At the RPBE//r2SCAN+rVV10 level, the reaction In(CH3)3(g) → In(CH3)2* + CH3* (dissociative adsorption; In(CH3)2 goes to the P atom and CH3 to the In atom) at two bonded surface atoms (bare In and bare P) on InP(110) (clean surface) (1.47 nm² cell) (remark: r2SCAN+rVV10 missed its lab check on barriers; a barrierless path may exist; a lower path may exist; other bonds change too) shows a forward barrier relative to the initial state of the path of 0.59 eV, an E(TS) − E(separated reactants) of 0.29 eV and a reverse activation energy of 0.68 eV.
According to DFT (r2SCAN), Ca on Zr's site next to N on O's site in monoclinic ZrO2 in P21/c (in its lowest form at each charge) (remark: the supercell may bias an open shell's anisotropy; not checked against measurements) has a biaxial strain coefficient of the formation energy ((001) plane, tensile strain positive) in charge state +1, Fermi energy at the valence-band maximum of -139 meV/% and a dE_f/dε (uniaxial stress ∥ [100], tensile ε > 0, q = +1, EF = E_VBM) of -78 meV/%.
At the CCSD(T)//ωB97X-D3(BJ) level, the gas-phase dissociation Ga(MeCp)Me → GaMe + MeCp (remark: not checked against measurements) shows a ΔE_diss(0 K) of 1.20 eV.
At the DFT (PBEsol) level, the band of the C-H stretch of CH3 bonded to two Si (the 3rd highest in wavenumber of 3 such; one mode per cell) at the reacting site after the step SiMe3(NMe2) → SiMe3* + NMe2* on bare beta-Si₃N₄ (0001) (1.5 nm² cell) (remark: the product may have lower forms) shows a mean bond distance of the stretching bonds of 1.171 Å.
At the HSE06 ΔSCF on r2SCAN geometries level, the vacancy–In complex (Vac(O)–In(Hf)) in m-hafnia (charge -3, on the O site with 3 Hf at 2.04 to 2.14 Å, atom: Hf with 6 O at 2.12 to 2.26 Å, 2.0 Å from the defect) (remark: such values missed their lab check, which had only other elements; the frozen core may make Hf's shifts 10 to 20% too large) shows a Hf 4f core-level shift relative to the perfect crystal of -2.37 eV.
According to optB86b-vdW on r2SCAN geometries, dissolved Zn in W in Pm-3n (remark: the same calculation in r2SCAN missed its lab check on differences between solutes) has an equilibrium activation energy for diffusion by the vacancy mechanism, relative to its most stable site of 6.23 eV.
At the hybrid DFT (HSE06) level, the vacancy–Ga complex (Vac(O)–Ga(Hf)) in ordered Hf₀.₅Zr₀.₅O₂ in Pc (polar orthorhombic phase, Hf and Zr in alternate (001) planes, charge 0, spin 1/2, on the O site with 2 Hf and 1 Zr at a mean 2.11 Å, about C1 symmetry, nucleus: O with 2 Zr at 2.09 to 2.21 Å, 1 Hf at 2.19 Å and 1 Ga at 2.27 Å, 2.27 Å from the atom with the most spin) (remark: this charge is never the stable one) shows a PAW-sphere p spin population of the atom of 0.010 electrons.
According to ωB97X-D3(BJ), gaseous IrH(CH2CHCH2)(CH3O)(CO)3 has a permanent dipole moment of 2.33 D.
According to HSE06 on r2SCAN geometries, an In atom (neighbours O at 2.06, 2.09, 2.10, 2.15 and 2.28 Å; nearest metal Zn at 2.66 Å; 4.02 Å from the defect) at an O vacancy with one H 2.8 Å away (charge 0; as H on metal; the missing O was bonded to 2 In, 1 Ga and 1 Zn; the metals nearest to the vacant site are In at 1.2 Å, Zn at 1.9 Å, Ga at 2.5 Å, In at 3.2 Å and Zn at 3.4 Å) in In-Ga-Zn oxide (amorphous, 1:3:6 metal atomic ratio) (remark: not checked against measurements; a learned potential made the glass; it may ionize in a larger cell; this method's Ga and In couplings were 30 to 70% too small in two measured radicals; the isotropic part lacks core polarization; this form is never the stable one in HSE06) has a ¹¹⁵In isotropic hyperfine coupling constant of 129 MHz, a smallest-magnitude principal value of the ¹¹⁵In hyperfine tensor of 126 MHz, a ¹¹⁵In hyperfine coupling tensor principal component (intermediate in magnitude) of 126 MHz and a largest-magnitude eigenvalue of the In-115 hyperfine matrix of 135 MHz.
According to DFT (PBEsol), the band of the antisymmetric Hf-O stretch of OH bonded to Hf (one mode per cell) at the reacting site before the step Hf-O-H* + Zr(NMe2)4 → Hf-O-Zr(NMe2)3* + HNMe2 (earlier: HfCl4 binds at O-H and loses Cl as HCl, then H2O replaces the grafted group's Cl with OH, releasing HCl (three times)) on (101)-oriented alpha-cristobalite SiO₂ with 4.9 Q3 Si-OH surface sites per nm² (1.6 nm² cell) (remark: not checked against measurements; less sure, as it couples to atoms that were held; rough, from few k-points) has an in-plane infrared intensity Ix + Iy per cell of 250 km/mol.
At the transition-state theory with Eckart tunneling on ωB97M-V//ωB97X-D3(BJ) level, CoCl₂ + SiH(CH₃)₃ → CoHCl + SiCl(CH₃)₃ (gas-phase ligand exchange) (remark: not checked against measurements) shows a log10(k∞/cm³ molecule⁻¹ s⁻¹) at 100 °C of -20.5, a log10(k∞/cm³ molecule⁻¹ s⁻¹) at 200 °C of -19.0, a log10(k∞/cm³ molecule⁻¹ s⁻¹) at 300 °C of -18.1 and a log10(k∞/cm³ molecule⁻¹ s⁻¹) at 400 °C of -17.4.
According to DFT (PBEsol), an α-In₂Se₃-type Al₂Se₂Te monolayer ordered Se-Al-Te-Al-Se upward (relaxed from a polar start, fourfold metal below and sixfold above) (remark: not checked against measurements; another form is lower than the polar one) has an in-plane lattice constant of 3.826 Å, a geometric thickness (between the outermost planes of atomic centers) of 6.58 Å, a middle anion height relative to the mean metal height, up positive of 0.392 Å, a vertical 2D polarization (up is positive) of -13.61 pC/m and an electrostatic potential difference (top vacuum minus bottom vacuum) of -1.538 V.